B2 AuLu (Pm3̄m); r2SCAN; density of states within about 0.4 eV of the Fermi level: 0.477 states/eV per atom
trirutile CoO₆Ta₂ (001), 18.0 Å film; PBEsol; surface energy: 2.29 J/m²
GaInN₃Sc (P3m1), point defect Nᵢ×, 24-atom cell, from the pure elements; PBEsol; formation energy: 2.96 eV
Bi₃SbTe₆, 2D slab; PBE; electron affinity: 4.29 eV
CGeOSSi (Cc); PBE; mean distance from Ge to its 2 nearest neighbours: 1.866 Å; mean distance from Si to its 2 nearest neighbours: 1.711 Å
γ-CuI; PET-MAD-S 1.6+D3(BJ) (machine-learned potential); formation energy: -0.33 eV per atom; vs lab value: formation enthalpy = -67.8 kJ/mol (298.15 K)
HgZnTe2 (P-4m2); PBEsol; shear modulus (Hill average): 17.26 GPa; Young's modulus (Hill average): 45.93 GPa; elastic constant C11: 72.65 GPa; elastic constant C12: 25.01 GPa; elastic constant C13: 37.76 GPa; elastic constant C33: 59.78 GPa
Al₂CS (R3m), point defect Oᵢ×, 28-atom cell, from the pure elements; PBE+D3(BJ) (remark: doubtful: it includes the strain energy of another functional's geometry); formation energy: -1.26 eV
CsKH2F4 (I422); SevenNet-0 (machine-learned potential) (remark: doubtful: the cell and its end members may not have kept one structure); energy of mixing from KHF2 and CsHF2 in the I4/mcm structure: 23.04 meV/atom
FeLiP (P4/nmm), point defect V(Li)×, 24-atom cell, from the pure elements; LDA (remark: doubtful: it includes the strain energy of another functional's geometry); formation energy: 1.82 eV
AlAs₃Ga₂ (P3m1), point defect Al(As)× (next to 4 Ga), 24-atom cell, from the pure elements; MACE-MPA-0+D3(BJ) (machine-learned potential); formation energy: 1.79 eV
Ga₈S₃Se₃Te₂ (P3m1); r2SCAN+D4 (remark: doubtful: it includes the strain energy of another functional's geometry); energy of mixing from Ga4TeSe3 and Ga4TeS3 in the P3m1 structure: 5.568 meV/atom
Ni3Sn2Sb2 (C2/m), under -1% of biaxial strain in the (001) plane (on the ordered crystal's own axes); LAK; density of states within about 0.4 eV of the Fermi level: 0.403 states/eV per atom
Al₆N₈SiZn (Pm), point defect C(N) (site 1 of 6), 1 in 16; HSE06@PBE; computed widest gap near the Fermi level: 2.615 eV; computed gap between filled and empty levels: 1.499 eV; net spin moment of the cell: 1 μB; largest spin moment on one atom: 0.171 μB
P₂Se₃ (P2₁/c), 2D slab, 3 layers; LDA; ionization energy: 5.18 eV
BiSbTe₃ (R3m), point defect Pb(Bi), 1 in 7; rVV10; lattice constant a: 4.434 Å; lattice constant c: 31.08 Å; mean distance from the doped site to its 6 nearest neighbours: 3.273 Å; change in volume per atom: -0.481 %
GaTe, 2D slab; r2SCAN+D3(BJ); ionization energy: 5.20 eV
Si₂Sn (P1̄); PBEsol; lattice constant a: 4.091 Å; lattice constant b: 5.818 Å; lattice constant c: 7.050 Å; density: 3.994 g/cm³; mean distance to the nearest neighbour: 2.422 Å; mean distance from Sn to its 4 nearest neighbours: 2.636 Å
TaMoGe2Si2 (C2/m), (100) surface, 4.1 Å film; PBE; computed band gap: 0.00 eV
WMoSe4 (Pmmn), sheet, 1 layer; MACE-MPA-0+D3(BJ) (machine-learned potential); formation energy: -0.56 eV per atom
Co₂HfSc (Fm3̄m); PBE; computed band gap: 0.00 eV
Al₂AsGa₃P₄ (Imm2), point defect Al(P)× (next to 3 Al and 1 Ga), 30-atom cell, from the pure elements; LDA (remark: doubtful: it includes the strain energy of another functional's geometry); formation energy: 3.70 eV
AlAs₄Ga₂In₂P (Cm); PBEsol; density: 4.982 g/cm³; mean distance to the nearest neighbour: 2.457 Å; lattice constant a: 13.56 Å; lattice constant b: 4.085 Å; lattice constant c: 10.04 Å; β of the conventional cell: 119.5 °
AlRu, slab model of the (110) surface, about 8 Å thick; PBEsol; density of states within about 0.2 eV of the Fermi level: 0.879 states/eV per atom